Simulation summary

Within LAK on r²SCAN geometries, a Zn atom (bonded to 4 O; 3.88 Å from the defect) at interstitial H (charge +1; as a hydroxyl; nearest metals Ga at 2.4 Å, Ga at 2.5 Å, Zn at 2.7 Å, Ga at 3.0 Å and Ga at 3.1 Å) in amorphous-phase InGaZnO4 (remark: such values missed their lab check; a learned potential made the glass; the sign means little, as η is near 1) is found to have a quadrupole coupling C_Q of ⁶⁷Zn of 21.0 MHz.